amorphous SiO2 with 4.1 OH per nm², reaction [C5H9O2]* + HfCl4 → Cl* + [C5H9O2]HfCl3 at a full inhibitor layer of pivalic acid (bound by tBuCOOH + OH* → C5H9O2* + H2O; 2.8 per nm²), less one molecule per cell,, 1.45 nm² cell, gas at 10 Pa
functional: transition-state theory on r2SCAN+rVV10
remark: not checked against measurements; one patch of a glass that a learned potential made; the slab has a lower form; with estimated vibrations
common logarithm of the net per-site reaction rate in s⁻¹ at 150 °C, competition from other reactions ignored: -5.3
common logarithm of the net per-site reaction rate in s⁻¹ at 250 °C, competition from other reactions ignored: -3.6
common logarithm of the net per-site reaction rate in s⁻¹ at 350 °C, competition from other reactions ignored: -3.1

elementary step CO2* → CO* + O* on Si-terminated MoSi2(112) (tetragonal phase) at an initial O* coverage of 7.3 nm⁻², surface cell area 1.24 nm²
functional: optB88-vdW//rev-vdW-DF2
remark: the same calculation in rev-vdW-DF2 missed its lab check on clean surfaces' barriers; the layer has a lower arrangement that the search missed; the surface itself rearranges; counts from the reactant's rearranged layer; the top may be too high, as its layer is in a higher form than the reactant's; may include a further rebuilding of the surface; only an estimate, as no saddle converged
difference in gas-referenced transition-state energy between the covered and clean surfaces (covered − clean): -0.69 eV